Computed values

According to BEEF-vdW, cubic double perovskite strontium aluminum niobate ((111) plane strained biaxially by +1.5%) (remark: doubtful: the result may have an error that comes from the set-up or the analysis) has an electron effective mass of 0.98 m_0.